Zn8S3SeTe4 in P3m1 | PET-OMat-S (machine-learned potential) | bulk modulus: 50 GPa
HgGa2PbCl4 in C2/m | PET-OMAD-S (machine-learned potential) | bulk modulus: 21 GPa
PbNb2O6 in C2/m | HSE06 | bulk modulus: 97 GPa
Cu2InAlTeSe3 in P1 | PBEsol | bulk modulus: 64 GPa